formula & symmetry & case & theory & remark & result \\
\hline
tetragonal Al₅CuRh₄ & P4/mmm, #123 & - & r²SCAN & - & near-Fermi-level density of states (DOS, window half-width ≈ 0.2 eV) 0.226 states/eV per atom \\
tetragonal Al₂NbTi & P4/mmm, #123 & - & GGA-PBEsol & - & near-Fermi-level density of states (DOS, window half-width ≈ 0.2 eV) 0.640 states/eV per atom; ⟨v_F⟩ 4.382 10⁵ m/s; G_VRH 60.69 GPa; E_VRH 158.8 GPa; c11 167.3 GPa; c12 139.1 GPa \\
rhombohedral Au₃Pt₂ & R3̄m, #166 & - & OFR2 & - & near-Fermi-level density of states (DOS, window half-width ≈ 0.2 eV) 0.448 states/eV per atom \\
HfPdCuSi2 & I-4m2 & - & r²SCAN & - & near-Fermi-level density of states (DOS, window half-width ≈ 0.2 eV) 0.252 states/eV per atom; intraband plasma frequency ω_p (isotropic average) 4.504 eV; free-carrier plasma energy in the ab plane 4.489 eV; free-carrier plasma energy in the c direction 4.532 eV; direction-averaged resistivity scaling figure of merit (ρ_0λ) 16.60 10⁻¹⁶ Ω m²; basal-plane ρλ 17.26 10⁻¹⁶ Ω m² \\
W4Nb3 & R3m & - & HSE & - & near-Fermi-level density of states (DOS, window half-width ≈ 0.2 eV) 0.457 states/eV per atom \\
tetragonal SbB₃N₄ & P4̄m2, #115 & - & optB86b-vdW & - & near-Fermi-level density of states (DOS, window half-width ≈ 0.2 eV) 0.175 states/eV per atom \\
hexagonal AgZnSr₂P₂ & P6̄m2, #187 & - & DFT-LDA & - & near-Fermi-level density of states (DOS, window half-width ≈ 0.2 eV) 0.567 states/eV per atom \\
tetragonal CuAuSrSi₂ & I4̄m2, #119 & - & WC & - & near-Fermi-level density of states (DOS, window half-width ≈ 0.2 eV) 0.311 states/eV per atom \\
orthorhombic Al₃ZnSc₂ & Pmm2, #25 & - & optB88-vdW & - & near-Fermi-level density of states (DOS, window half-width ≈ 0.2 eV) 0.502 states/eV per atom \\
trigonal Sn₃TeS₂Se₃ & P3m1, #156 & - & DFT-LDA & - & near-Fermi-level density of states (DOS, window half-width ≈ 0.2 eV) 0.168 states/eV per atom \\
CuHfSn & P63mc & - & WC & - & near-Fermi-level density of states (DOS, window half-width ≈ 0.2 eV) 0.359 states/eV per atom \\
Ti2RuZn & P4/mmm & - & M06-SX & - & near-Fermi-level density of states (DOS, window half-width ≈ 0.2 eV) 0.141 states/eV per atom \\
tetragonal ZnRu₃V₂ & P4/mmm, #123 & - & BEEF-vdW & - & near-Fermi-level density of states (DOS, window half-width ≈ 0.2 eV) 0.714 states/eV per atom \\
NiAs-type niobium monosulfide & - & started as NiAs type & r²SCAN & - & near-Fermi-level density of states (DOS, window half-width ≈ 0.2 eV) 0.650 states/eV per atom; ⟨v_F⟩ 5.362 10⁵ m/s; intraband plasma frequency ω_p (isotropic average) 6.325 eV; free-carrier plasma energy in the ab plane 6.452 eV; free-carrier plasma energy in the c direction 6.062 eV; direction-averaged resistivity scaling figure of merit (ρ_0λ) 7.885 10⁻¹⁶ Ω m² \\
orthorhombic TaAgSe₃ & Cmcm, #63 & - & r²SCAN & - & near-Fermi-level density of states (DOS, window half-width ≈ 0.2 eV) 0.040 states/eV per atom \\
rhombohedral AuMg₂N & R3m, #160 & - & optB88-vdW & - & near-Fermi-level density of states (DOS, window half-width ≈ 0.2 eV) 0.130 states/eV per atom \\
CuBi2VO6 & C2/m & - & r²SCAN & doubtful: a missing or small moment may come from starting with too little spin, or none & near-Fermi-level density of states (DOS, window half-width ≈ 0.2 eV) 0.220 states/eV per atom \\
orthorhombic RhZr & Cmcm, #63 & - & AM05 & - & near-Fermi-level density of states (DOS, window half-width ≈ 0.2 eV) 0.738 states/eV per atom; ⟨v_F⟩ 3.881 10⁵ m/s \\
orthorhombic VTa₅ & Cmmm, #65 & +2.25% biaxial strain in the (010) plane, other dimensions held & MS-PBEl & - & near-Fermi-level density of states (DOS, window half-width ≈ 0.2 eV) 1.520 states/eV per atom \\
tetragonal PtBaN & P4₂/mmc, #131 & - & r²SCAN & - & near-Fermi-level density of states (DOS, window half-width ≈ 0.2 eV) 0.283 states/eV per atom \\
trigonal WVCN & P3m1, #156 & +1.6% uniaxial strain along [11-20] & rev-vdW-DF2 & - & near-Fermi-level density of states (DOS, window half-width ≈ 0.2 eV) 0.224 states/eV per atom; ⟨v_F⟩ 2.677 10⁵ m/s \\
MoGeSi & Imm2 & on the lattice of TiGeSi & BEEF-vdW & - & near-Fermi-level density of states (DOS, window half-width ≈ 0.2 eV) 0.376 states/eV per atom; ⟨v_F⟩ 4.502 10⁵ m/s \\
cubic SnPd₂Lu & Fm3̄m, #225 & +2.25% shear strain between [001] and [110] & r²SCAN & - & near-Fermi-level density of states (DOS, window half-width ≈ 0.2 eV) 0.407 states/eV per atom; ⟨v_F⟩ 6.098 10⁵ m/s; intraband plasma frequency ω_p (isotropic average) 4.938 eV; direction-averaged resistivity scaling figure of merit (ρ_0λ) 13.61 10⁻¹⁶ Ω m²; E(ε) − E(0) 1.131 meV atom⁻¹; τ_shear 0.909 GPa \\
TiRhCuGa & F-43m & -1.2% biaxial strain in the (111) plane & rMS-RPBEl & - & near-Fermi-level density of states (DOS, window half-width ≈ 0.2 eV) 0.739 states/eV per atom; ⟨v_F⟩ 3.100 10⁵ m/s; E(ε) − E(0) 3.448 meV atom⁻¹; average in-plane stress (tensile positive) -3.546 GPa \\